CoPtCu3 in Cm, monoclinic; AM05; DOS near EF (about ±0.4 eV): 0.696 states/eV per atom; spin polarisation near the Fermi level: -49.08 %; largest on-site spin moment: 1.630 μB
V2MoMn in Fm-3m, cubic; TM; DOS near EF (about ±0.4 eV): 0.634 states/eV per atom
NbMoCr2N2 in P4mm, tetragonal; r²SCAN; DOS near EF (about ±0.4 eV): 0.432 states/eV per atom
Zr3Ag in Pm-3n, cubic; r²SCAN; DOS near EF (about ±0.4 eV): 1.078 states/eV per atom